First-principles data

At the r²SCAN level, FeNiPt2 [P4/mmm] shows a theoretical band gap of 0.0 eV.

At the HSE06 level, NaSr2AlP3 [No. 12] shows a theoretical band gap of 1.0 eV.

According to r²SCAN, Sr6Mn3FeO14 [Amm2] has a theoretical band gap of 0.0 eV.

According to HSE06, Na3GdI3Cl3 [R3] has a theoretical band gap of 4.2 eV.